According to r2SCAN meta-GGA, Ag1 Al3 Lu2 [R-3m, No. 166] has a crystal density of 7.74 g/cc, a signed distance to the hull of all other phases (positive above) of 9 meV per atom, a cohesive energy per atom of 4.19 eV per atom and a D(E_F) of 0.52 per eV per atom. At the r²SCAN+U level, Cr1 Cu23 O24 [P-1, No. 2] shows a crystal density of 6.05 g/cc and a signed distance to the hull of all other phases (positive above) of 43 meV per atom. At the r2SCAN meta-GGA level, Ba5 Ca1 O96 Ta36 [C2, No. 5] shows a crystal density of 8.09 g/cc, a signed distance to the hull of all other phases (positive above) of 11 meV per atom and a cohesive energy per atom of 7.30 eV per atom. According to r2SCAN meta-GGA, c-boron nitride has a crystal density of 3.50 g/cc, a signed distance to the hull of all other phases (positive above) of 73 meV per atom and a cohesive energy per atom of 6.77 eV per atom. As measured, it has a density of 3.5 g/cm³ (cubic, approximate) and a cohesive energy of 6.7 eV per atom (zincblende). According to r2SCAN meta-GGA, Li2ZrTeO6 [R3] has a crystal density of 5.11 g/cc, a signed distance to the hull of all other phases (positive above) of -3 meV per atom and a cohesive energy per atom of 5.11 eV per atom. According to r2SCAN meta-GGA, CaTi2Bi2O [P4/mmm] has a crystal density of 7.07 g/cc, a signed distance to the hull of all other phases (positive above) of 54 meV per atom, a cohesive energy per atom of 4.44 eV per atom and a D(E_F) of 0.24 per eV per atom. At the r²SCAN+rVV10 level, As1 Ba3 P2 [P-62m, No. 189] shows a crystal density of 4.46 g/cc, a signed distance to the hull of all other phases (positive above) of 24 meV per atom and a cohesive energy per atom of 4.06 eV per atom. According to r²SCAN+rVV10, B3 Ni7 [P63mc, No. 186] has a crystal density of 8.31 g/cc, a signed distance to the hull of all other phases (positive above) of 19 meV per atom, a cohesive energy per atom of 5.56 eV per atom and a D(E_F) of 0.49 per eV per atom. At the r²SCAN+rVV10 level, C40 tungsten silicide (no spin) shows a crystal density of 10.01 g/cc and a cohesive energy per atom of 6.26 eV per atom. In the lab, WSi2 (CrSi2 type (C40), P6222) shows a density of 10.12 g/cm³ (X-ray density). At the r2SCAN meta-GGA level, La2 Zn17 [R-3m, No. 166] shows a crystal density of 7.44 g/cc, a signed distance to the hull of all other phases (positive above) of -3 meV per atom, a cohesive energy per atom of 2.02 eV per atom and a D(E_F) of 0.21 per eV per atom. According to r²SCAN+rVV10, As16 Cd4 Co1 In7 Sn4 [I-4, No. 82] has a crystal density of 5.66 g/cc, a signed distance to the hull of all other phases (positive above) of 47 meV per atom, a cohesive energy per atom of 3.08 eV per atom and a D(E_F) of 0.14 per eV per atom. According to r²SCAN+rVV10, Cu1 In1 Mg1 Te3 [Cm, No. 8] has a crystal density of 5.22 g/cc, a signed distance to the hull of all other phases (positive above) of 26 meV per atom and a cohesive energy per atom of 3.21 eV per atom. According to r²SCAN+U, Mo15 O48 Po1 Y16 [P-1, No. 2] has a crystal density of 6.36 g/cc and a signed distance to the hull of all other phases (positive above) of 63 meV per atom. According to r2SCAN meta-GGA, Y4Al2O9 [P21/c] has a crystal density of 4.51 g/cc, a signed distance to the hull of all other phases (positive above) of 20 meV per atom and a cohesive energy per atom of 6.98 eV per atom. Measurements on Y4Al2O9 (P21/c) find a density of 4.497 g/cm³ (ceramic, 99.5% dense, spark plasma sintered at 1800 C, Archimedes). At the r2SCAN meta-GGA level, La2 Sn3 [P-1, No. 2] shows a crystal density of 6.95 g/cc, a signed distance to the hull of all other phases (positive above) of -12 meV per atom, a cohesive energy per atom of 4.34 eV per atom and a D(E_F) of 0.43 per eV per atom. At the revTPSS level, Ge2 Ni1 Tb1 [Cmcm, No. 63] shows a crystal density of 8.73 g/cc and a D(E_F) of 0.40 per eV per atom. At the DFT (PBEsol) level, HfCoP [Pnma] shows a crystal density of 11.25 g/cc, a signed distance to the hull of all other phases (positive above) of -118 meV per atom and a D(E_F) of 0.12 per eV per atom. According to r2SCAN meta-GGA, Al2 Co1 Zr6 [P-62m, No. 189] has a crystal density of 6.04 g/cc, a signed distance to the hull of all other phases (positive above) of 9 meV per atom, a cohesive energy per atom of 5.45 eV per atom and a D(E_F) of 1.00 per eV per atom. In experiments on it, the density is 6.08 g/cm³ (β1-K2UF6 type, X-ray density, X-ray powder diffraction). According to r2SCAN meta-GGA, Mo1 Ni1 Si1 [Pnma, No. 62] has a crystal density of 8.06 g/cc, a signed distance to the hull of all other phases (positive above) of 29 meV per atom, a cohesive energy per atom of 5.45 eV per atom and a D(E_F) of 0.54 per eV per atom. According to r2SCAN meta-GGA, Ag1 La5 Te4 [C2/m, No. 12] has a crystal density of 6.46 g/cc, a signed distance to the hull of all other phases (positive above) of 24 meV per atom, a cohesive energy per atom of 4.66 eV per atom and a D(E_F) of 0.73 per eV per atom. At the HSEsol level, Li8 Mg7 O16 Rb8 Ru1 [Cm, No. 8] shows a crystal density of 3.84 g/cc and a signed distance to the hull of all other phases (positive above) of 80 meV per atom. According to r2SCAN meta-GGA, Ga1 O3 Ta1 [C2/m, No. 12] has a crystal density of 5.79 g/cc, a signed distance to the hull of all other phases (positive above) of 171 meV per atom and a cohesive energy per atom of 6.21 eV per atom. According to r²SCAN+rVV10, chalcopyrite CuBSe2 [I-42d] has a crystal density of 5.77 g/cc, a signed distance to the hull of all other phases (positive above) of 33 meV per atom and a cohesive energy per atom of 4.15 eV per atom. At the r2SCAN meta-GGA level, Ga1 Ge1 Mn1 [Immm, No. 71] shows a crystal density of 6.67 g/cc, a signed distance to the hull of all other phases (positive above) of 211 meV per atom, a cohesive energy per atom of 3.26 eV per atom and a D(E_F) of 0.36 per eV per atom. According to r2SCAN meta-GGA, Fe14 Ge1 V1 [Pm-3m, No. 221] has a crystal density of 7.91 g/cc, a signed distance to the hull of all other phases (positive above) of 19 meV per atom, a cohesive energy per atom of 4.67 eV per atom and a D(E_F) of 0.52 per eV per atom. According to r2SCAN meta-GGA, Ca1 Mn3 O12 V4 [Im-3, No. 204] has a crystal density of 4.98 g/cc, a signed distance to the hull of all other phases (positive above) of 3 meV per atom, a cohesive energy per atom of 5.80 eV per atom and a D(E_F) of 0.48 per eV per atom. According to r²SCAN+rVV10, Ge1 N2 Sr1 [P21/c, No. 14] has a crystal density of 5.20 g/cc, a signed distance to the hull of all other phases (positive above) of 40 meV per atom and a cohesive energy per atom of 4.67 eV per atom. At the DFT (PBEsol) level, Ba2TiO4 [P21/c] shows a crystal density of 5.30 g/cc and a signed distance to the hull of all other phases (positive above) of -10 meV per atom. When it is measured, the density is 5.3 g/cm³ (pycnometric). At the r²SCAN+rVV10 level, Pa1 Zr2 [P6/mmm, No. 191] shows a crystal density of 9.51 g/cc, a signed distance to the hull of all other phases (positive above) of 208 meV per atom, a cohesive energy per atom of 6.07 eV per atom and a D(E_F) of 2.02 per eV per atom. At the r2SCAN meta-GGA level, CaZn15Si8O40 [P1] shows a crystal density of 3.57 g/cc, a signed distance to the hull of all other phases (positive above) of 122 meV per atom and a cohesive energy per atom of 4.66 eV per atom. At the r²SCAN+rVV10 level, LaPd2Te2 [Pnma] shows a crystal density of 8.29 g/cc, a signed distance to the hull of all other phases (positive above) of 33 meV per atom, a cohesive energy per atom of 4.68 eV per atom and a D(E_F) of 0.32 per eV per atom. According to r2SCAN meta-GGA, NaAg2 [Fd-3m] has a crystal density of 6.39 g/cc, a signed distance to the hull of all other phases (positive above) of -43 meV per atom, a cohesive energy per atom of 2.35 eV per atom and a D(E_F) of 0.27 per eV per atom.